Computed values

Q: What does ωB97X-D3(BJ) give for gaseous Mo(CO)4(NH3)⁺ (doublet, cation of: amminetetracarbonylmolybdenum)?
A: The largest C-Mo-N angle is 172 degrees.